r2SCAN predicts that TaV2Rh3Ni6 (#12) has a mean distance from V to its 12 nearest neighbours of 2.574 Å and a mean distance from Ta to its 12 nearest neighbours of 2.600 Å.
r2SCAN gives VCr3Rh20 (#42) a mean distance from V to its 12 nearest neighbours of 2.667 Å.